First-principles data

Compound	System	Functional	Remark	Result
CO on Se's site in free-standing monolayer InSe	-	rev-vdW-DF2	such values missed their lab check	(2+/+) charge transition level above the VBM -0.37 eV; (2+/+) charge transition level below the CBM 1.83 eV; defect level ε(+2/+1) with respect to the vacuum level -6.52 eV
[Sn(HO$_{2}$)(OH)$_{3}$(H$_{2}$O)$_{2}$] = [Sn(HO$_{2}$)(OH)$_{4}$(H$_{2}$O)]⁻ + H⁺ in aqueous solution	ligand, in any protonation state: peroxide	ωB97M-V/C-PCM//B3LYP-D4 with no outer waters and a literature proton hydration energy	the same calculation in ωB97M-V/SMD missed its lab check	acidity constant pK_a at 25 °C 2.7
Al$_{2}$O$_{3}$ (amorphous, bare surface)	reaction Ru(EtCp)2 → Ru(EtCp)* + EtCp* (Ru(EtCp)2 = bis(ethylcyclopentadienyl)ruthenium), supercell area of 1.11 nm²	r²SCAN+rVV10	this method missed its lab check on barriers; one patch of a glass that a learned potential made; the saddle covers only part of the step	transition-state level, with the zero of energy at the separated reactants 0.62 eV
the gas-phase ion-pair formation e⁻ + VCl3(OEt) → VCl2(OEt)⁺ + Cl⁻ + e⁻	-	B2GP-PLYP-D3(BJ)//ωB97X-D3(BJ)	not checked against measurements	E$_{th}$ (thermochemical, 0 K) 7.90 eV
wurtzite beryllium monoxide	vanadium atom occupying a Be lattice site	DD-RSH-CAM	-	r$_{min}$(V–O), charge state q = 0 1.93 Å; off-center distance of the V dopant, charge state 0 0.21 Å; r$_{min}$(V–O), charge state q = -1 2.00 Å; off-center distance of the V dopant, charge state -1 0.13 Å; r$_{min}$(V–O), charge state q = -2 1.99 Å; off-center distance of the V dopant, charge state -2 0.22 Å
bare (110) face of RuAl	C atom (bonded to 2 H and 2 C) of intact adsorbed (2,4-dimethylpentadienyl)(ethylcyclopentadienyl)ruthenium, surface coverage 1.00 nm⁻²	RPBE ΔSCF on r²SCAN+rVV10 geometries	not checked against measurements; partly dissociated, with a bond stretched by over 18%	core-level C 1s binding-energy shift (relative to C bonded to 2 H and 2 C in gaseous Ru(EtCp)(dmpd), after adding the adsorbate-free surface's work function) -1.00 eV
gallium mononitride	Fe atom occupying a Ga lattice site, q = +1, S = 4/2, n$_{def}$ = 1×10²⁰ cm⁻³, without phonon–carrier scattering, orientational average	HSE06 (partly with r²SCAN force constants) + T-matrix and Boltzmann transport	the same calculation in r2SCAN missed its lab check on dopants that give free carriers; the defect's scattering is probably a little low; leaves out scattering by the defect's spin or reorientation; from a small supercell, whose images affect the defect strongly	relative reduction in κ$_{ph}$ (300 K) 36 %; increase in inverse thermal conductivity at 300 K 2.4 m K/kW
the gas-phase dissociative ionization e⁻ + AlH2(SiMe3) → AlH(SiMe3) + H⁺ + 2 e⁻	-	PBE0-D3(BJ)//ωB97X-D3(BJ)	not checked against measurements	E$_{th}$ (thermochemical, 0 K) 16.90 eV
a free-standing (100) film of 6 cation layers cut from antipolar orthorhombic (Pbca) ZrO2	indexed on a 10.1 × 5.3 × 5.1 Å cell, with 2 × (O replaced by NH) on each face per 27 Å² cell	HSE06 on r²SCAN+rVV10 geometries	not checked against measurements; sensitive to the arrangement of H; the k-mesh can miss a band edge	ionisation potential averaged over the two faces 6.21 eV; E$_{ea}$ averaged over the two sides 1.60 eV; calculated VBM–CBM gap (counting any surface states) 4.61 eV
otherwise Cl-covered Ge(001)-2×1	reaction Si2H6(g) → SiH3* + SiH3* (dissociative adsorption) at the two atoms of one dimer (bare Ge and bare Ge), 2.56 nm² cell	rev-vdW-DF2//r²SCAN+rVV10	r2SCAN+rVV10 missed its lab check on barriers; the saddle may be that of another motion	activation energy from the adsorbed state 0.50 eV; ΔE‡ measured from the infinitely separated reactants -0.36 eV; ΔE‡_rev 1.45 eV; energetic span of the reaction path (largest rise from any state to a later one) 0.50 eV
clean copper (111) surface	reaction HfCl4 → HfCl3* + Cl* at a full inhibitor layer of pivalic acid (bound by tBuCOOH → C5H9O2* + ½ H2; 3.4 per nm²), supercell area of 1.48 nm²	r²SCAN+rVV10	the inhibitors move aside, over an unknown barrier	d(Hf–Cl) of the reacting pair at the TS 2.96 Å; d(Hf–Cu) of the reacting pair at the TS 3.05 Å; d(Cl–Cu) of the reacting pair at the TS 2.47 Å
a single Ir adatom on two layers of pseudomorphic Ir on Ru(0001)	-	transition-state theory on r²SCAN+rVV10	not checked against measurements; the program warned about an electronic state; the added element's arrangement is assumed	k$_{hop}$ per path along the easiest direction (T = 25 °C) 310000 s⁻¹; k$_{hop}$ per path along the easiest direction (T = 100 °C) 7.5e+06 s⁻¹; k$_{hop}$ per path along the easiest direction (T = 250 °C) 2.9e+08 s⁻¹; k$_{hop}$ per path along the easiest direction (T = 400 °C) 2.2e+09 s⁻¹
Br⁺ fragment ion production via e⁻ + SbCl$_{2}$Br → SbCl$_{2}$ + Br⁺ + 2e⁻ in the gas phase	-	r²SCAN-D4//ωB97X-D3(BJ)	not checked against measurements	E$_{th}$ (thermochemical, 0 K) 14.67 eV
amorphous phase of In-Ga-Zn-O with 1:3:6 cation stoichiometry	Zn atom (bonded to 4 O at 2.01 to 2.05 Å), no defects, quench #2	DFT-r2SCAN	such values missed their lab check; a learned potential made the glass; the sign means little, as η is near 1	electric quadrupole interaction constant C_Q(⁶⁷Zn) -15.0 MHz; EFG tensor asymmetry 0.99
amorphous In-Ga-Zn oxide (In:Ga:Zn = 2:1:3)	In atom (neighbours O at 2.03, 2.15, 2.16, 2.16 and 2.30 Å; nearest metal Ga at 3.08 Å; 6.15 Å from the defect) at an O vacancy (charge +1; the missing O was bonded to 3 In and 1 Zn; nearest metals In at 2.3 Å, In at 2.4 Å, Zn at 2.5 Å, In at 2.8 Å and Ga at 3.0 Å)	LAK on r²SCAN geometries	a learned potential made the glass; this form is never the stable one in HSE06	site-projected s spin magnetisation (PAW sphere) 0.001 electrons; p-electron spin moment of the atom within its PAW sphere -0.001 electrons; d-orbital spin population in the atom's PAW sphere 0.001 electrons
α-cristobalite SiO2(101) with 4.9 single silanols per nm²	etch step (*O)3Si(CF3) + HF(g) + H2O(g) → (*O)2SiF(CF3) + *OH + H2O(g) (HF breaking the Si-O back bond, with H2O as the proton's relay), 1.63 nm² cell	r²SCAN+rVV10	not checked against measurements	E$_{coads}$ (both molecules before reaction, negative when bound) -1.40 eV; energy of reaction for infinitely separated reactants and products 0.79 eV; energy of the separated products relative to the separated reactants for the best site found -0.48 eV